* pristine W(110), reaction Ru(EtCp)2 → C14H17Ru* + H* (by C-H scission; Ru(EtCp)2 = bis(ethylcyclopentadienyl)ruthenium) at a full inhibitor layer of butanethiol (bound by BuSH → C4H9* + S* + ½ H2; 2.7 per nm²), less one molecule per cell,, 1.48 nm² slab cell, gas phase at 10 Pa: transition-state theory on optB88-vdW//r²SCAN+rVV10 (remark: not checked against measurements; a spectator ligand has slipped on or left its metal; assumes that the H is carried off; no path to this product was searched; with estimated vibrations) log10 of the net rate per site in s⁻¹, ignoring competing reactions (150 °C) -0.9, log10 of the net rate per site in s⁻¹, ignoring competing reactions (250 °C) 1.7, log10 of the net rate per site in s⁻¹, ignoring competing reactions (350 °C) 3.4